DFT results

Sc4Co2Pd5Sn4 [P-42m] was studied in r2SCAN+Gutzwiller, where its m*/m_band (Gutzwiller approximation) equals 1.24 and its r.m.s. on-site magnetic moment per Cartesian component at the largest-moment site (Gutzwiller method) equals 1.47 Bohr magnetons. TiC6 [R-3m] (bands: pbesol) was studied in PBEsol+Gutzwiller, where its m*/m_band (Gutzwiller approximation) equals 1.13, its T-linear electronic heat capacity coefficient per formula unit within the Gutzwiller approximation (GA) equals 10.1 mJ/(mol K²) and its r.m.s. on-site magnetic moment per Cartesian component at the largest-moment site (Gutzwiller method) equals 1.54 Bohr magnetons. LiScMg2Cr4Si4 [P4mm] was studied in r2SCAN+Gutzwiller, where its m*/m_band (Gutzwiller approximation) equals 1.12, its T-linear electronic heat capacity coefficient per formula unit within the Gutzwiller approximation (GA) equals 22.5 mJ/(mol K²) and its r.m.s. on-site magnetic moment per Cartesian component at the largest-moment site (Gutzwiller method) equals 1.80 Bohr magnetons. Within PBEsol+Gutzwiller, monoclinic ScZrMn3Co intermetallic [Cm, No. 8] (bands: pbesol) is found to have a m*/m_band (Gutzwiller approximation) of 1.25, a T-linear electronic heat capacity coefficient per formula unit within the Gutzwiller approximation (GA) of 43.4 mJ/(mol K²) and a r.m.s. on-site magnetic moment per Cartesian component at the largest-moment site (Gutzwiller method) of 1.98 Bohr magnetons. Within r2SCAN+Gutzwiller, tetragonal ZrCo5Rh4 intermetallic [P4/m, No. 83] is found to have a m*/m_band (Gutzwiller approximation) of 1.29 and a r.m.s. on-site magnetic moment per Cartesian component at the largest-moment site (Gutzwiller method) of 1.55 Bohr magnetons. RuO2 [P42/mnm] was studied in r2SCAN+Gutzwiller, where its m*/m_band (Gutzwiller approximation) equals 1.09 and its r.m.s. on-site magnetic moment per Cartesian component at the largest-moment site (Gutzwiller method) equals 1.46 Bohr magnetons. hexagonal niobium vanadium nitride Nb4VN6 [P6_322, No. 182] was studied in r2SCAN+Gutzwiller, where its m*/m_band (Gutzwiller approximation) equals 1.12 and its r.m.s. on-site magnetic moment per Cartesian component at the largest-moment site (Gutzwiller method) equals 1.67 Bohr magnetons.